Simulation summary

EuNaS₂ (R3̄m, no. 166)
functional: HSE06
theoretical direct band gap: 1.51 eV

C₁₁H₁₇NO₆ (P2₁, no. 4)
functional: r2SCAN+rVV10
energy above the ground-state hull: 203 meV/atom
atomization energy per atom: 4.59 eV/atom
mass per unit volume: 1.47 g/cm^3

In₄Au₅Ni (C2/m, no. 12)
functional: r²SCAN
Fermi-level density of states: 0.38 per eV per atom

Al₂Cu₂Co₂TiHf (P4̄m2, no. 115)
functional: r²SCAN
principal EFG component Vzz at the Hf site: -1.82 ×10²¹ V/m²
asymmetry parameter of the electric field gradient at Hf: 0.50
magnitude of e²qQ/h at the Hf site: 149 MHz
highest Hf NQR frequency: 31.0 MHz
principal EFG component Vzz at the Ti site: 0.62 ×10²¹ V/m²
asymmetry parameter of the electric field gradient at Ti: 0.00

Zn₅Au₆Sc (Cmmm, no. 65)
functional: r²SCAN
plasma frequency ωp: 5.86 eV
RMS Fermi velocity: 8.40 ×10⁵ m/s
electrical resistivity times electron MFP: 12.8 ×10⁻¹⁶ Ω m²
minimum plasma energy ħω_p: 5.18 eV
maximum plasma energy ħω_p: 6.46 eV
figure of merit ρλ along the optimal transport axis: 10.9 ×10⁻¹⁶ Ω m²

Ra₅CmO₆ (C2/m, no. 12)
functional: r²SCAN
formation energy from the elements: -2.6 eV/atom

Rh₂MnV (P4/mmm, no. 123)
functional: r²SCAN
rigidity modulus: 74.8 GPa
Young's modulus E: 197 GPa
negative ratio of transverse to axial strain: 0.32
mass per unit volume: 9.49 g/cm^3
hydrostatic bulk modulus: 173 GPa
Ranganathan–Ostoja-Starzewski anisotropy index: 1.1

half-Heusler PdYSb
functional: r²SCAN
electron effective mass m*: 0.57 m_e